Calculations on ScGaSeS2 in Pmn21 with DFT-r2SCAN yield a volume of 22.6 Å³ per atom.
Calculations on CsSH in I4/m with r2SCAN+rVV10 yield a density of 3.65 g/cm³, an energy above competing phases of -198 meV/atom and a cohesive energy of 3.04 eV/atom.